{"formula": "tetragonal RhSnSr", "sg": "No. 129", "case": "(100) face, 11.2 Å film", "xc": "r2SCAN+SOC", "N(E) within ~0.2 eV of EF [states/eV per atom]": 0.553}